B3LYP-D4/C-PCM with no outer waters predicts that the water-solvated [Ru(C₃H₂O₄)(H₂O)₄] complex (octahedral, singlet, ligand bound by 2 carboxyl O; ligand, in any protonation state: malonate) has a r(O–H) for the most positive H of 0.972 Å, a ZPVE of 408.7 kJ/mol and a coordination number of ruthenium of 6.

B3LYP-D4/C-PCM with no outer waters predicts that the aqueous species Cr(OH)(H₂O)₄⁺ (square pyramidal, quintet) has a r(O–H) for the most positive H of 0.971 Å, a ZPVE of 285.3 kJ/mol and a coordination number of chromium of 5.

B3LYP-D4/C-PCM with no outer waters gives the [Co(CH₅N)(H₂O)₅]2+ cation in aqueous media (octahedral, quartet, ligand bound by 1 amine N; ligand, in any protonation state: methylamine) a r(O–H) for the most positive H of 0.971 Å, a ZPVE of 497.9 kJ/mol and a coordination number of cobalt of 6.

B3LYP-D4/C-PCM with no outer waters gives aqueous [ZrCl(OH)3(H2O)2] (distorted octahedral, singlet) a r(O–H) for the most positive H of 0.971 Å, a ZPVE of 221.0 kJ/mol and a coordination number of zirconium of 6.

B3LYP-D4/C-PCM with no outer waters predicts that the water-solvated [ReO₃(HO₂)(H₂O₂)(H₂O)] complex (distorted octahedral, singlet, ligand bound by 1 O and 1 OH, protonated at O ×2 and coordinated O; ligand, in any protonation state: peroxide) has a r(O–H) for the most positive H of 0.973 Å, a ZPVE of 213.0 kJ/mol and a coordination number of rhenium of 6.

B3LYP-D4/C-PCM with no outer waters gives the aqueous species Mn(NH₃)₂(OH)(H₂O)₂⁺ (trigonal bipyramidal, sextet) a r(O–H) for the most positive H of 0.971 Å, a ZPVE of 351.9 kJ/mol and a coordination number of manganese of 5.

B3LYP-D4/C-PCM with no outer waters predicts that the water-solvated [Zr(H₃SiO₄)₂(OH)₂(H₂O)₃] complex (pentagonal bipyramidal, singlet, ligand bound by 2 O, protonated at O ×6; ligand, in any protonation state: silicate) has a r(O–H) for the most positive H of 0.971 Å, a ZPVE of 513.8 kJ/mol and a coordination number of zirconium of 7.

B3LYP-D4/C-PCM with no outer waters gives the [Al(C₅H₇O₂)(H₂O)₄]2+ cation in aqueous media (octahedral, singlet, ligand bound by 2 carbonyl O; ligand, in any protonation state: acetylacetonate) a r(O–H) for the most positive H of 0.972 Å, a ZPVE of 562.8 kJ/mol and a coordination number of aluminum of 6.